rock salt tantalum(IV) carbide (Fm-3m) by DFT-PBEsol => density of states within about 0.2 eV of the Fermi level 0.312 states/eV per atom, mean Fermi velocity 9.622 10⁵ m/s
AuAgZn6 (R-3m), under 5 GPa pressure by DFT-PBEsol => density of states within about 0.2 eV of the Fermi level 0.166 states/eV per atom
V2NbCN2 (Pm) by DFT-PBEsol => density of states within about 0.2 eV of the Fermi level 0.243 states/eV per atom
Hf2NbN3 (I4/mmm) by DFT-PBEsol (remark: doubtful) => density of states within about 0.2 eV of the Fermi level 0.364 states/eV per atom
zinc silicon nitride (ZnSiN2) (P-6m2), under 3 GPa pressure by PBE+rVV10L => density of states within about 0.2 eV of the Fermi level 0.264 states/eV per atom, mean Fermi velocity 5.178 10⁵ m/s
Sn2SbAuTe5 (P3m1) by DFT-PBE => density of states within about 0.2 eV of the Fermi level 0.526 states/eV per atom
Re3B (Cmcm), uniaxial strain ε = -1.6% along [100] by DFT-PBE => density of states within about 0.2 eV of the Fermi level 0.551 states/eV per atom, uniaxial stress, positive in tension -7.238 GPa
Mn2CoPd (P4/mmm), uniaxial strain ε = +2% along [001] by DFT (LDA) => density of states within about 0.2 eV of the Fermi level 0.803 states/eV per atom, mean Fermi velocity 2.879 10⁵ m/s, spin polarisation near the Fermi level 31.50 %, largest spin moment on one atom 3.236 μB
Au2I3 (R-3c), under 8 GPa pressure by AM05 => density of states within about 0.2 eV of the Fermi level 0.674 states/eV per atom
NaLiTe2 (P3m1) by DFT-PBEsol (remark: doubtful) => density of states within about 0.2 eV of the Fermi level 0.059 states/eV per atom
LiLaMgAs2 (Pmmm), under 5 GPa pressure by DFT-PBEsol (remark: doubtful) => density of states within about 0.2 eV of the Fermi level 0.331 states/eV per atom
Ta5Al2C3 (R-3m) by DFT-PBEsol => density of states within about 0.2 eV of the Fermi level 0.202 states/eV per atom
NiAs-type nickel bismuthide by DFT-PBEsol => density of states within about 0.2 eV of the Fermi level 0.636 states/eV per atom, mean Fermi velocity 6.206 10⁵ m/s, Drude plasma energy (mean over directions) 6.492 eV, Drude plasma energy (in the basal plane) 6.798 eV, Drude plasma energy (along c) 5.832 eV, resistivity times mean free path, ρλ (mean over directions) 8.726 10⁻¹⁶ Ω m²
HfMoN2 (P-3m1), -0.8% biaxial strain in the (10-10) plane by DFT-PBE (remark: doubtful: the k-mesh, or the interpolation on it, may be too coarse) => density of states within about 0.2 eV of the Fermi level 0.288 states/eV per atom, mean Fermi velocity 3.427 10⁵ m/s
MnSn2 (I4/mcm), -1.5% biaxial strain in the (100) plane by LAK => density of states within about 0.2 eV of the Fermi level 0.417 states/eV per atom, spin polarisation near the Fermi level -16.74 %, largest spin moment on one atom 2.963 μB [expt.: unstrained MnSn2 (tetragonal, I4/mcm): ordered moment = 2.3 μB (for Mn, neutron diffraction)]
Pd5GaAs (P4/mmm) by DFT-PBE => density of states within about 0.2 eV of the Fermi level 0.123 states/eV per atom